DFT results

rocksalt hafnium mononitride by SevenNet-l3i5 (machine-learned potential) -> polycrystalline P-wave velocity 5.517 km/s, aggregate shear-wave velocity V_S 2.935 km/s, Θ_D (elastic) 430.4 K; vs experiment: Debye temperature = 291 K (NaCl type, 298 K, diffraction, X-ray Debye-Waller factors)
IrPd (space group Pmmm), 3 + 3 superlattice by DFT-PBEsol -> polycrystalline P-wave velocity 5.141 km/s, aggregate shear-wave velocity V_S 2.749 km/s, Θ_D (elastic) 377.0 K